Calculated properties

DD-PBE0 on HSE06 geometries predicts that C on O's site next to Sr on Zr's site in monoclinic ZrO2 (space group P21/c) (charge +1, spin 1/2, on the O site with 3 Zr at a mean 2.09 Å, about C1 symmetry) (remark: this charge is never the stable one) has a total spin population on the C atoms of 0.55 electrons, a total spin population on the O atoms of 0.29 electrons, a total spin population on the Sr atoms of 0.01 electrons and a total spin population on the Zr atoms of 0.14 electrons.
HSE predicts that a C substitutional on O (C_O) in HfZrO4 (space group Pc) (on the O site with 2 Hf + 2 Zr neighbours at a mean 2.19 Å, net spin 1 μB at charge +5 and 0 μB at charge +4) (remark: it has rearranged away from the named sites; one charge is never the lowest (negative U); an unsure charge correction; a lower structure may be missing; such values missed their lab check) has a structural relaxation energy of the q = +5 state from the atomic positions of the q = +4 state of 1.53 eV, a S (q = +5, from the q = +4 geometry) of 33, an effective phonon energy at charge +5, +5/+4 configuration coordinate of 42 meV, a structural relaxation energy of the q = +4 state from the atomic positions of the q = +5 state of 1.59 eV, a S (q = +4, from the q = +5 geometry) of 31 and an effective phonon energy at charge +4, +5/+4 configuration coordinate of 47 meV.
HSE gives V_Al near the interface of coherently strained Al0.25Ga0.75N on GaN(0001) (4.2 Å into the Al0.25Ga0.75N from interface 1, the Ga face, (0001), of GaN against Al0.25Ga0.75N, at a site bonded to 4 N) (remark: one site in one model; a metastable level; a broken-symmetry spin state; this method missed its lab check) a thermodynamic charge transition level ε(+1/0) referenced to the GaN valence band maximum of 0.74 eV, a (+1/0) charge transition level below the CBM of GaN of 2.47 eV, a thermodynamic charge transition level ε(+1/0) referenced to the Al0.25Ga0.75N valence band maximum of 0.91 eV and a (+1/0) charge transition level below the CBM of Al0.25Ga0.75N of 2.80 eV.
r²SCAN+rVV10//rev-vdW-DF2 predicts that the decomposition of adsorbed Mo(CO)6 to adsorbed Mo(CO)5 and CO over the molybdenum (110) surface with 9.1 preadsorbed CO per square nanometer (1.75 nm² cell) (remark: the same calculation in rev-vdW-DF2 missed its lab check on clean surfaces' barriers; any barrier to entering the layer is left out) has a transition-state level on the energy profile, with the gas-phase reactant as zero of -2.17 eV.